{"formula": "SrIr2P2", "sg": "P3221", "case": "(10-11) surface, a half-occupied layer of SrIr termination above P, from the bulk band edges", "xc": "r²SCAN", "E_vac − E_VBM [eV]": 3.74}
{"formula": "UP2S7", "sg": "Fddd", "case": "(111) surface, 2 S termination above S, from the bulk band edges", "xc": "r²SCAN+rVV10", "E_vac − E_CBM [eV]": 5.43}
{"formula": "TaMn2B4", "sg": "Immm", "case": "(011) surface, ending in half a plane of Ta over Mn", "xc": "r²SCAN", "outward relaxation of surface Ta atoms relative to the slab center [angstrom]": -0.11}
{"formula": "Zn2GeSiN4", "sg": "I-4", "case": "carbon substitutional on nitrogen, in equilibrium with the host's decomposition products", "xc": "r²SCAN with HSE06 band edges", "charge-state +3 formation energy (EF at the VB maximum) [eV]": 1.85, "charge-state +2 formation energy (EF at the VB maximum) [eV]": 1.97, "charge-state +1 formation energy (EF at the VB maximum) [eV]": 2.38, "charge-state 0 formation energy (EF at the VB maximum) [eV]": 2.88, "charge-state -1 formation energy (EF at the VB maximum) [eV]": 4.70}
{"formula": "Ba2SrSeO6", "sg": "Fm-3m", "case": "nitrogen substitutional on oxygen", "xc": "r²SCAN with HSE06 band edges", "remark": "further charges may be stable", "luminescence band width at 300 K for capture of a hole by the defect with charge -1 [eV]": 0.60}
{"formula": "Y2Pt", "sg": "Pnma", "case": "(010) surface, Y2Pt termination above Y2Pt", "xc": "r²SCAN", "outward relaxation of surface Pt atoms relative to the slab center [angstrom]": -0.48}
{"formula": "Ni2V2O7", "sg": "P21/c", "case": "neutral vanadium-site vacancy, Wyckoff 4e, x = 0.36, y = 0.74, z = 0.03, vanadium-rich growth conditions", "xc": "r²SCAN+U", "change in net magnetic moment [Bohr magnetons]": 1}
{"formula": "alpha-NaFeO2-type KBiS2", "case": "sulfur-site vacancy, in the growth limit that most favours this defect", "xc": "r²SCAN+rVV10 with HSE06 band edges", "remark": "further charges may be stable", "charge-state +2 formation energy (EF at the VB maximum) [eV]": -1.48, "charge-state +1 formation energy (EF at the VB maximum) [eV]": -0.06, "charge-state 0 formation energy (EF at the VB maximum) [eV]": 1.34}
{"formula": "Sr7GeN6", "sg": "Pbcn", "case": "(101) surface, Sr termination above Sr and SrN", "xc": "r²SCAN", "outward relaxation of surface Sr atoms relative to the slab center [angstrom]": -0.25}
{"formula": "Y2Sc3Rh2", "sg": "C2/m", "case": "(010) surface, Y2Sc3Rh2 termination above Y2Sc3Rh2", "xc": "r²SCAN", "outward relaxation of surface Y atoms relative to the slab center [angstrom]": 0.10, "outward relaxation of surface Rh atoms relative to the slab center [angstrom]": -0.39}
{"formula": "HoNbO4", "sg": "C2/c", "case": "(11-1) surface, ending in O over Ho, from the bulk band edges", "xc": "r²SCAN", "remark": "4f levels left out", "E_vac − E_CBM [eV]": 1.82}
{"formula": "Cu2MgGeSe4", "sg": "I-42m", "case": "(101) surface, a half-occupied layer of Mg termination above Se, from the bulk band edges", "xc": "HSE", "E_vac − E_VBM [eV]": 5.79}